Simulation summary

When an ordered monolayer of the carboxylic acid C13H23F3O2 (R-COOH → RCOO* + ½ H2, R = 12,12,12-trifluorododecyl) on clean Al(111) single-crystal surface (4.84 molecules/nm², 1 per cell) is calculated with optB88-vdW on rev-vdW-DF2 geometries (remark: not checked against measurements; noisy by about 0.05 eV), the substrate work function before coating is 4.26 eV.